| Crystal | Symmetry | System | Method | Remark | Result |
|---|---|---|---|---|---|
| Nb₂Mo₂CN₃ | P2/m, No. 10 | (110) slab, 7.6 Å thick film | PBEsol | - | specific surface energy 2.57 J m⁻² |
| ZrNi₃Ge₂ | P6₃/mmc, No. 194 | - | LDA | - | N(E) within ~0.4 eV of E_F 0.644 states/eV per atom |
| ordered In₀.₂₅Ga₀.₇₅S | R3m, No. 160 | zinc dopant on a gallium site (Zn_Ga) (site 1 of 3), 1 of 12 replaced | PBEsol+D3 | doubtful: it includes the strain energy of another functional's geometry | substitution energy 0.86 eV |
| Bi2OS2 | Cmc21 | Sn substituting for Bi (3-fold site), 1 in 12 | r²SCAN | - | net spin magnetisation per cell 1 μ_B; largest single-site spin moment (m_max) 0.130 μ_B |
| rubidium hexatitanate (Rb₂Ti₆O₁₃) | C2/m, No. 12 | neutral titanium vacancy (V_Ti) (site 1 of 3), cell size N_atoms = 42 | PBEsol | - | net spin magnetisation per cell 2 μ_B; largest single-site spin moment (m_max) 0.639 μ_B |
| TiNb₂Co₄Ge₄ | Imm2, No. 44 | - | r²SCAN | - | average volume per atom 13.6 Å3/atom |
| Mg₂Pd₃Sn | C2/m, No. 12 | - | r²SCAN | - | Debye temperature (elastic) 290.8 K |
| pilsenite (Bi₄Te₃) | R3̄m, No. 166 | yttrium dopant on a bismuth site (Y_Bi) (6-fold site), 1 of 16 replaced | r2SCAN+D3(BJ)-ATM | - | substitution energy -3.30 eV |
| Fe₂Co₂Ni | I4mm, No. 107 | (100) slab, 3.7 Å thick film | PBEsol | - | electron work function 4.39 eV |
| MoRuCoAl9 | R3 | Ni substituting for Co, 1 in 4 | SevenNet-0 (machine-learned potential) | - | substitution energy -0.11 eV |
| VIr₈ | - | (110) film, slab thickness ca. 11 Å, Miller indices {100} in the underlying cubic lattice, Co substitution at the outermost Ir positions | HSE06 | - | largest single-site spin moment (m_max) 2.377 μ_B |
| BaMgPdAl | R3m, No. 160 | (112̄0) slab, 6.7 Å thick film | MACE-MPA-0 (machine-learned potential) | - | specific surface energy 0.67 J m⁻² |